W_Ga defect near the interface between amorphous HfO₂ and the amorphous InGa₃Zn₂O₈ beneath it, 1.5 Å into the a-InGa₃Zn₂O₈ from interface 1; TASK (remark: one site in one model; one charge is only metastable; the glass itself may hold the carrier; the same calculation in HSE06 missed its lab check); transition level above valence band of amorphous InGa3Zn2O8 (+1/0) 3.30 eV
near-interfacial H_i defect in an a-Al₂O₃/a-InGa₃Zn₂O₈ stack, amorphous Al₂O₃ layer, 1.9 Å away from interface 1, bonded to 1 oxygen when the charge is +1 and to 1 gallium when it is -1; HISS (remark: one site in one model; one charge is only metastable; the H stays a proton, with its electrons on the stack's own atoms; the same calculation in HSE06 missed its lab check); transition level above valence band of amorphous InGa3Zn2O8 (+1/0) 4.52 eV